Within DFT (PBEsol), MgZnAl8Hf2N12 (#8) (remark: doubtful: the cell and its end members may not have kept one structure) is found to have an E_mix (ref. MgAl4HfN6 and ZnAl4HfN6, both Cm) of 0.123 meV atom⁻¹.